[optPBE-vdW] hexagonal CW, uniaxial strain ε = +0.8% along [0001] (remark: without LO-TO splitting): highest zone-center phonon = 588 cm-1
[DFT-r2SCAN] PbHg4Te3Se2 (C2/m) (remark: without LO-TO splitting): highest zone-center phonon = 140 cm-1
[DFT-r2SCAN] GaInS2Se (Cm), +0.75% equibiaxial strain in (001) (remark: without LO-TO splitting): highest zone-center phonon = 325 cm-1
[DFT-r2SCAN] niggliite (PtSn), -0.8% equibiaxial strain in (11-20) (remark: without LO-TO splitting): highest zone-center phonon = 195 cm-1